formula & system & functional & remark & result \\
\hline
O-transfer step from adsorbed CCCHO to the Ir(100) surface, CCCHO* → CHCC* + O* & - & harmonic transition-state theory on RPBE//rev-vdW-DF2 & - & 200 °C forward rate constant, log10(k/s⁻¹) 3.8; 300 °C forward rate constant, log10(k/s⁻¹) 5.4; 400 °C forward rate constant, log10(k/s⁻¹) 6.6; log10 of the backward rate constant in site⁻¹ s⁻¹ at 300 °C and unit coverages 8.0 \\
the reaction BH2OC(CH3)(CHC(CH3)(O))* → acac* + BH2* on Rh(211) & acac: acetylacetonate & harmonic transition-state theory on RPBE//rev-vdW-DF2 & a lower, chelated state may have been missed & 200 °C forward rate constant, log10(k/s⁻¹) 6.4; 300 °C forward rate constant, log10(k/s⁻¹) 7.6; 400 °C forward rate constant, log10(k/s⁻¹) 8.5 \\
reaction Mo(CH2CHCH2)Cp(CO)2* → Mo(CH2CHCH2)Cp(CO)* + CO* on Mo(110) precovered with 11.4 H per nm² & supercell area of 1.75 nm² & harmonic transition-state theory on r2SCAN+rVV10//rev-vdW-DF2 & the same calculation in rev-vdW-DF2 missed its lab check on clean surfaces' barriers; an adsorbed state may be short-lived; the barrier may be far too high, as the top wasn't joined to the reactant; no saddle, as the path falls straight to the products; may be too fast, as any rise to the separated fragments isn't counted & 200 °C forward rate constant, log10(k/s⁻¹) 7.1; 300 °C forward rate constant, log10(k/s⁻¹) 8.3; 400 °C forward rate constant, log10(k/s⁻¹) 9.1 \\
dissociation of adsorbed (CH3)3CNH2 into adsorbed CH3C(CH2)(CH3)NH2 and H on CH2CHCHCH2-precovered Ru(0001) (2.0 CH2CHCHCH2 per nm²) & supercell area of 1.02 nm² & harmonic transition-state theory on optB88-vdW//rev-vdW-DF2 & the same calculation in rev-vdW-DF2 missed its lab check on clean surfaces' barriers; may be too fast, as any rise to the separated fragments isn't counted & 200 °C forward rate constant, log10(k/s⁻¹) 4.2; 300 °C forward rate constant, log10(k/s⁻¹) 5.6; 400 °C forward rate constant, log10(k/s⁻¹) 6.7 \\